Simulation summary

1. Ba2TiNbO6 (space group P4/mmm), neutral Ba_{i}, supercell of 30 atoms: GGA-PBEsol electronic DOS in a window of about ±0.4 eV centered on the Fermi energy 0.227 states/eV per atom